| formula | symmetry | case | theory | remark | result |
|---|---|---|---|---|---|
| caesium hexachloroniobate(V) | R$\bar{3}$m, rhombohedral | point defect Zr$_{\mathrm{Nb}}$, on 1 of 4 sublattice sites | DFT-r2SCAN | - | a 6.928 Å; lattice parameter c 18.90 Å; ⟨d⟩ from the doped site to its 6 NNs 2.467 Å; atomic volume change ΔΩ/Ω$_{0}$ 0.319 % |
| cinnabar-type cadmium(II) telluride | - | point defect Pb$_{\mathrm{Cd}}$, on 1 of 12 sublattice sites | PET-MAD-S 1.6 (machine-learned potential) | - | substitutional energy 0.4 eV |
| Sc4GeTe4 | C2/m | Sb substituting for Te (4-fold site), 1 in 24 | PET-OMAD-S (machine-learned potential) | - | substitutional energy 1.5 eV |
| MgZn$_{6}$Te$_{7}$ | R3m, rhombohedral | point defect V$_{\mathrm{Zn}}^{0}$ (site 2 of 6), cell size N$_{atoms}$ = 42 | DFT-HSE06 | - | calculated widest DOS gap near the Fermi level E$_{F}$ 1.802 eV; calculated energy gap between occupied and unoccupied states 0.000 eV |
| Cu$_{2}$InSn | Pmmn, orthorhombic | (100) face, film 4.1 angstroms in thickness | DFT-PBEsol | - | surface energy γ 1.0 J/m^2 |
| ScPt3Al2 | P63/mmc | neutral Sc vacancy, 48-atom cell, from the pure elements | DFT-HSE06 | doubtful: it includes the strain energy of another functional's geometry | defect formation energy 4.8 eV |
| In$_{4}$Ga$_{3}$AlSb$_{8}$ | Cm, monoclinic | point defect In$_{\mathrm{Ga}}^{0}$ (site 2 of 3), cell size N$_{atoms}$ = 32 | r2SCAN+rVV10 | - | calculated energy gap between occupied and unoccupied states 0.035 eV |
| SrCa$_{5}$Se$_{6}$ | C2/m, monoclinic | - | DFT-PBEsol | - | lowest optical phonon frequency at Γ (imaginary shown as negative) 97.77 1/cm |
| zinc tellurite | Pnma, orthorhombic | - | DFT-r2SCAN | - | G$_{VRH}$ 45.96 GPa; polycrystalline Young's modulus (Hill) 116.1 GPa; Poisson's ratio (Hill) 0.264; polycrystalline longitudinal sound velocity 4.680 km s⁻¹; v$_{t}$ (polycrystal) 2.652 km s⁻¹; Debye characteristic temperature from elastic data 380.9 K |
| MnNi$_{6}$Ga | P4/mmm, tetragonal | - | DFT-r2SCAN | - | near-Fermi-level density of states (DOS, window half-width ≈ 0.4 eV) 0.633 states/eV per atom; near-E$_{F}$ spin polarization -34.87 %; largest single-site spin moment (m$_{max}$) 3.613 μ_B |
| Cd$_{3}$Zn$_{5}$Te$_{8}$ | Pmm2, orthorhombic | point defect V$_{\mathrm{Te}}^{0}$ (site 5 of 6), 32 atoms per supercell, pure elements as reference | PET-OMat-S (machine-learned potential) | - | defect formation energy 2.4 eV |
| CoNiGeSi | Pmm2, orthorhombic | - | DFT-PBEsol | - | total magnetic moment per atom 0.1 μB/atom |